Simulation summary

Crystal, Space group, System, Functional, Result
beta-Si3N4, P63/m, "vanadium (V, which isn't a vacancy) on Si's site, charge -1, spin 1, about Cs symmetry", DD-PBE0 on HSE06 geometries, integrated spin density summed over all N sites 0.13 electrons; integrated spin density summed over all Si sites 0.06 electrons; integrated spin density summed over all V sites 1.81 electrons
anatase TiO₂, -, "yttrium-on-titanium substitution adjacent to a nitrogen-on-oxygen substitution, +1 charge state, S = 1/2, symmetry close to Cs", HSE06, integrated spin density summed over all N sites 0.68 electrons; integrated spin density summed over all O sites 0.35 electrons; integrated spin density summed over all Ti sites -0.03 electrons; integrated spin density summed over all Y sites 0.00 electrons